Compound, Symmetry, System, Method, Remark, Result
CoNi4Si10, "I4/m, No. 87", at p = 2.5 GPa, r²SCAN, -, DOS within ~0.4 eV of E_F 0.187 states/eV per atom
PdNi6AgIn4, "Pmm2, No. 25", "+2.25% (001) biaxial strain, out-of-plane dimension fixed", r²SCAN, -, DOS within ~0.4 eV of E_F 0.734 states/eV per atom
MnTi2O4, "Imm2, No. 44", -, GGA-PBE, -, DOS within ~0.4 eV of E_F 0.496 states/eV per atom; spin polarization around the Fermi energy 11.75 %; maximum spin magnetic moment on a single atom 4.190 Bohr magnetons
HfZrN2, "Amm2, No. 38", -, LDA, -, DOS within ~0.4 eV of E_F 0.253 states/eV per atom
Ga4Al4N7Sb, "Cm, No. 8", -, SCAN, -, DOS within ~0.4 eV of E_F 0.079 states/eV per atom
ZrSi2Ge3, Cm, -, GGA-PBEsol, -, DOS within ~0.4 eV of E_F 0.336 states/eV per atom
Pb3C2Ge, "P3m1, No. 156", at p = 1 GPa, r²SCAN, -, DOS within ~0.4 eV of E_F 0.196 states/eV per atom
TaNb5N6, "P-6m2, No. 187", at p = 10 GPa, GGA-PBE, -, DOS within ~0.4 eV of E_F 0.200 states/eV per atom
Ti2PtNiSi2, "P21/m, No. 11", +1.12% [100]/[010] shear strain, GGA-PBEsol, "doubtful: the average over energy may be far from the value at the Fermi level itself, and can even change the other way", DOS within ~0.4 eV of E_F 0.515 states/eV per atom
HgCo2O3, "Cm, No. 8", -, GGA-PBE, -, DOS within ~0.4 eV of E_F 0.678 states/eV per atom; maximum spin magnetic moment on a single atom 2.649 Bohr magnetons
FeSe, "Cmme, No. 67", -, LDA, -, DOS within ~0.4 eV of E_F 0.687 states/eV per atom; maximum spin magnetic moment on a single atom 1.265 Bohr magnetons
Ta3Nb5N8, Imm2, -1.2% uniaxial strain along [001], GGA-PBE, -, DOS within ~0.4 eV of E_F 0.188 states/eV per atom; total energy per atom referenced to zero strain 2.552 meV/atom; longitudinal stress in uniaxial tension (+) or compression (−) -6.301 GPa
Ti4IrNi3Si4, Pm, -, optB86b-vdW, -, DOS within ~0.4 eV of E_F 0.633 states/eV per atom
Mo2SeTe3, P21/m, -, optB88-vdW, -, DOS within ~0.4 eV of E_F 0.352 states/eV per atom
NaMo2O4, Fd-3m, -, SCAN, not the ground state, DOS within ~0.4 eV of E_F 0.539 states/eV per atom; spin polarization around the Fermi energy 86.25 %; maximum spin magnetic moment on a single atom 2.159 Bohr magnetons
HfNbTi2O8, "Cm, No. 8", +1.5% (001) biaxial strain, GGA-PBEsol, doubtful, DOS within ~0.4 eV of E_F 0.355 states/eV per atom